Interstitial H next to interstitial H in MgO (space group Fm-3m) (charge +1, spin 1/2, about D2h symmetry, nucleus: Mg with 2 H at 1.91 Å and 4 O at 1.95 to 2.07 Å, 2.51 Å from the atom with the most spin, mean of 2 alike) was studied in DD-PBE0 on HSE06 geometries (remark: this charge is never the stable one), where its magnesium-25 quadrupole coupling constant eQV_zz/h equals 3.64 MHz and its Voronoi atomic spin population ρ equals 0.022 electrons.